compound  case  functional  remark  C_Q(⁶⁷Zn) [MHz]
amorphous InGaZnO4 (cooled at 3 K/ps)  Zn atom (bonded to 4 O at 1.92 to 1.98 Å), defect-free, quenched sample 1  LAK on r²SCAN geometries  such values missed their lab check; a learned potential made the glass  -16.0